Task: estimate the r2SCAN meta-GGA result for the (001) face of beta-K2SO4-type Cs2SeO4 (space group Pnma).
Answer: surface energy 0.20 J/m2

Q: What does r2SCAN meta-GGA give for the (20-1) face of Rb2CN2 (space group C2/m)?
A: The surface energy is 0.26 J/m2.

Q: What does r²SCAN+rVV10 give for the (11-20) surface of Zn3Te2S (space group P3m1)?
A: The surface energy is 0.37 J/m2.

Task: estimate the r2SCAN meta-GGA result for the (010) face of SrMg3GeN4 (space group Cm).
Answer: surface energy 1.55 J/m2

Task: estimate the r2SCAN meta-GGA result for the (001) face of Zn2CrN3 (space group Cmc2_1).
Answer: surface energy 1.16 J/m2

Q: What does r2SCAN meta-GGA give for the (211) face of Fe3NiSi (space group P2_13)?
A: The surface energy is 2.31 J/m2.

Q: What does r2SCAN meta-GGA give for the (110) surface of Li3Ni4SbO8 (space group C2/m)?
A: The surface energy is 1.66 J/m2.

Q: What does r2SCAN meta-GGA give for the (100) face of NdNi2Bi2 (space group P4/nmm) (spin-paired calculation)?
A: The surface energy is 0.69 J/m2.

Q: What does r2SCAN meta-GGA give for the (001) face of TiWP2 (space group Imm2)?
A: The surface energy is 2.22 J/m2.

Task: estimate the DFT (PBEsol) result for the (10-12) surface of C14 TiZn2 (space group P63/mmc).
Answer: surface energy 1.91 J/m2

Q: What does r2SCAN meta-GGA give for the (116) face of Fe2Co (space group I4/mmm)?
A: The surface energy is 2.88 J/m2.

Task: estimate the r²SCAN+rVV10 result for the (33-1) face of Sn5S6 (space group C2/m).
Answer: surface energy 0.34 J/m2

Task: estimate the r2SCAN meta-GGA result for the (011) face of TiO(SO4) (space group C2/c).
Answer: surface energy 0.63 J/m2

Q: What does r2SCAN meta-GGA give for the (0001) face of ZnSn(BO3)2 (space group R-3)?
A: The surface energy is 0.92 J/m2.

Task: estimate the r2SCAN meta-GGA result for the (411) face of Fe7Ir (space group Im-3m).
Answer: surface energy 2.65 J/m2

Task: estimate the r²SCAN+rVV10 result for the (11-1) surface of alpha-AgSbS2 (space group C2/c).
Answer: surface energy 0.45 J/m2

Q: What does r2SCAN meta-GGA give for the (01-12) face of LiFe6Ge4 (space group R-3m)?
A: The surface energy is 1.34 J/m2.

Q: What does r2SCAN meta-GGA give for the (331) face of FeCo7 (space group Fm-3m)?
A: The surface energy is 2.74 J/m2.

Q: What does r²SCAN+rVV10 give for the (301) face of Zn5In2Te8 (space group I-4m2) (remark: may be polar)?
A: The surface energy is 0.49 J/m2.

Q: What does r2SCAN meta-GGA give for the (112) face of chalcopyrite CdSnSb2?
A: The surface energy is 0.51 J/m2.

Task: estimate the r²SCAN+rVV10 result for the (0001) face of BiInTe (space group P-3m1).
Answer: surface energy 0.15 J/m2

Task: estimate the r2SCAN meta-GGA result for the (01-12) surface of Ni4AlGe3 (space group R3) (no spin).
Answer: surface energy 0.99 J/m2

Q: What does r2SCAN meta-GGA give for the (311) face of Fe2Pt (space group Fd-3m)?
A: The surface energy is 2.10 J/m2.

Q: What does r2SCAN meta-GGA give for the (041) face of NaPtPb2 (space group Cmcm)?
A: The surface energy is 0.42 J/m2.